Compound, Symmetry, System, Functional, Remark, Result
Au5Zn4Ge, P4/mmm, at 8 GPa, GGA-PBEsol, -, calculated band gap 0.00 eV
Cr5Ir, P4/mmm, -, r²SCAN, doubtful, net moment 0.51 μB/atom